Calculated properties

compound & system & theory & remark & electric quadrupole interaction constant C_Q(⁶⁷Zn) [MHz] \\
\hline
amorphous InGaZnO4 & Zn atom (bonded to 4 O; 3.53 Å from the defect) at an O vacancy holding two H (charge 0; as two H on metals; the missing O was bonded to 2 In and 1 Ga; nearest metals In at 2.0 Å, Ga at 2.0 Å, In at 2.9 Å, Ga at 3.6 Å and Ga at 3.9 Å) & HSE06 on r2SCAN geometries & such values missed their lab check; a learned potential made the glass; includes a lasting rearrangement of the glass & 20.9 \\